Task: estimate the DFT-r2SCAN result for WHf2SiC4 (P3m1, #156) (4 GPa).
Answer: electronic density of states near the Fermi level (within about 0.2 eV) 0.361 states/eV per atom

Q: What does DFT-PBEsol give for Zr5C2As3 (R-3m, #166)?
A: The electronic density of states near the Fermi level (within about 0.2 eV) is 0.335 states/eV per atom.

Task: estimate the DFT-PBEsol result for Pt5W2Ta3 (P4/mmm, #123) (under biaxial strain of -0.75% in the (001) plane).
Answer: electronic density of states near the Fermi level (within about 0.2 eV) 0.689 states/eV per atom, E_strain 3.025 meV atom⁻¹ and half-trace of the in-plane stress tensor (compression negative) -3.739 GPa

Task: estimate the DFT-PBE result for ZrMoN2 (P-3m1) (-4.5% biaxial strain in the (0001) plane, other dimensions held).
Answer: electronic density of states near the Fermi level (within about 0.2 eV) 0.262 states/eV per atom, E_strain 97.52 meV atom⁻¹ and half-trace of the in-plane stress tensor (compression negative) -34.48 GPa

Task: estimate the DFT-r2SCAN result for Nb4TaN5 (C2/m, #12) (5 GPa).
Answer: electronic density of states near the Fermi level (within about 0.2 eV) 0.340 states/eV per atom

Q: What does DFT-PBEsol give for CoPdGe2 (Pmn2_1, #31)?
A: The electronic density of states near the Fermi level (within about 0.2 eV) is 0.387 states/eV per atom.

Q: What does DFT-PBE give for InAu4P (F-43m, #216) (with the lattice vectors of Au4InAs) (remark: doubtful)?
A: The electronic density of states near the Fermi level (within about 0.2 eV) is 0.389 states/eV per atom.

Task: estimate the rSCAN result for Al2NiCo (Cmmm, #65) (under biaxial strain of +1% in the (001) plane).
Answer: electronic density of states near the Fermi level (within about 0.2 eV) 0.554 states/eV per atom

Q: What does DFT (LDA) give for L12 Ag3Mg (Pm-3m, #221)?
A: The electronic density of states near the Fermi level (within about 0.2 eV) is 0.277 states/eV per atom and the average Fermi velocity is 12.03 10⁵ m/s.

Task: estimate the DFT-r2SCAN result for FeMnCaP2 (I-4m2, #119) (under biaxial strain of -2% in the (001) plane).
Answer: electronic density of states near the Fermi level (within about 0.2 eV) 0.838 states/eV per atom

Q: What does RPBE give for PtRu3 (Imm2, #44) (under biaxial strain of +2.25% in the (001) plane)?
A: The electronic density of states near the Fermi level (within about 0.2 eV) is 1.193 states/eV per atom and the average Fermi velocity is 3.647 10⁵ m/s.

Task: estimate the DFT-PBEsol result for TaVO4 (I-4m2, #119).
Answer: electronic density of states near the Fermi level (within about 0.2 eV) 0.490 states/eV per atom, spin polarization near the Fermi level 90.64 % and largest on-site spin moment 1.765 μ_B

Q: What does DFT (LDA) give for NbTaSe5 (Pm, #6) (with the lattice vectors of TaNbS5)?
A: The electronic density of states near the Fermi level (within about 0.2 eV) is 0.488 states/eV per atom.

Q: What does DFT-PBEsol give for AuNiGe2 (Pmn2_1, #31)?
A: The electronic density of states near the Fermi level (within about 0.2 eV) is 0.492 states/eV per atom.

Task: estimate the DFT-PBE result for TaTiCa2O6 (P4/mmm, #123) (with the lattice vectors of Sr2TiTaO6).
Answer: electronic density of states near the Fermi level (within about 0.2 eV) 0.226 states/eV per atom

Task: estimate the DFT (LDA) result for La2Mn2I (P-6m2) (+4.5% shear strain between [1-100] and [0001]) (remark: doubtful: the cells may differ in a second way, such as a distortion that only some of them made, so their differences needn't come from the stated change).
Answer: electronic density of states near the Fermi level (within about 0.2 eV) 0.644 states/eV per atom, E_strain -13.43 meV atom⁻¹ and σ_shear 1.491 GPa

Task: estimate the DFT-PBE result for Cd4S2SeTe (Pmm2, #25).
Answer: electronic density of states near the Fermi level (within about 0.2 eV) 0.144 states/eV per atom

Q: What does DFT (LDA) give for TiAs (Fm-3m, #225)?
A: The electronic density of states near the Fermi level (within about 0.2 eV) is 0.738 states/eV per atom, the average Fermi velocity is 4.499 10⁵ m/s, the modulus of rigidity (Hill average) is 72.22 GPa, the VRH Young's modulus is 184.2 GPa, the stiffness matrix element C11 is 329.2 GPa and the stiffness matrix element C12 is 39.87 GPa.

Task: estimate the DFT-PBEsol result for Ga3AlN2As2 (Cm).
Answer: electronic density of states near the Fermi level (within about 0.2 eV) 0.056 states/eV per atom

Q: What does PBE+rVV10L give for ZnNi2Mn (Pmmm, #47)?
A: The electronic density of states near the Fermi level (within about 0.2 eV) is 0.440 states/eV per atom, the average Fermi velocity is 4.503 10⁵ m/s, the spin polarization near the Fermi level is 3.51 % and the largest on-site spin moment is 3.375 μ_B.

Q: What does rev-vdW-DF2 give for Mn (Im-3m, #229)?
A: The electronic density of states near the Fermi level (within about 0.2 eV) is 2.050 states/eV per atom, the average Fermi velocity is 2.785 10⁵ m/s, the spin polarization near the Fermi level is 40.97 %, the modulus of rigidity (Hill average) is 47.98 GPa, the VRH Young's modulus is 134.8 GPa and the stiffness matrix element C11 is 245.2 GPa.
When Mn (I-43m) is measured, the shear modulus is 76.5 GPa. When Mn (α, I-43m) is measured, the Young's modulus is 198 GPa (298 K).

Task: estimate the DFT-PBE result for TiNbSiGe (Pmmm, #47) (5 GPa).
Answer: electronic density of states near the Fermi level (within about 0.2 eV) 0.593 states/eV per atom and average Fermi velocity 4.659 10⁵ m/s

Task: estimate the DFT-PBEsol result for Pt5Nd (P6/mmm, #191).
Answer: electronic density of states near the Fermi level (within about 0.2 eV) 1.863 states/eV per atom, spin polarization near the Fermi level 63.20 % and largest on-site spin moment 2.989 μ_B

Q: What does DFT-PBEsol give for Cr2WVN2 (P4mm, #99) (with the lattice vectors of NbWCr2N2) (remark: doubtful)?
A: The electronic density of states near the Fermi level (within about 0.2 eV) is 0.518 states/eV per atom.

Task: estimate the WC result for Zr2Ag (I4/mmm, #139).
Answer: electronic density of states near the Fermi level (within about 0.2 eV) 0.625 states/eV per atom

Q: What does GFN1-xTB (tight binding) give for SiGe (P6_3/mmc, #194)?
A: The electronic density of states near the Fermi level (within about 0.2 eV) is 0.494 states/eV per atom, the average Fermi velocity is 6.309 10⁵ m/s and the relative total energy (Imm2 phase taken as zero) is 379.8 meV atom⁻¹.

Task: estimate the TPSS result for HfNbAlC (P-3m1).
Answer: electronic density of states near the Fermi level (within about 0.2 eV) 0.322 states/eV per atom

Q: What does DFT-PBE give for Hf3ZrTiN5 (Imm2)?
A: The electronic density of states near the Fermi level (within about 0.2 eV) is 0.348 states/eV per atom.

Q: What does DFT (LDA) give for SnAg3 (P-6m2, #187) (7.5 GPa)?
A: The electronic density of states near the Fermi level (within about 0.2 eV) is 0.257 states/eV per atom and the average Fermi velocity is 12.36 10⁵ m/s.

Task: estimate the DFT (LDA) result for Au4NCl (I-4m2, #119) (16 GPa).
Answer: electronic density of states near the Fermi level (within about 0.2 eV) 0.204 states/eV per atom

Task: estimate the DFT-r2SCAN result for W2CAl (R-3m, #166) (with the lattice vectors of W2CSi).
Answer: electronic density of states near the Fermi level (within about 0.2 eV) 0.687 states/eV per atom and average Fermi velocity 3.808 10⁵ m/s

Task: estimate the SCAN result for SnPbPF (Amm2, #38).
Answer: electronic density of states near the Fermi level (within about 0.2 eV) 0.190 states/eV per atom and average Fermi velocity 4.877 10⁵ m/s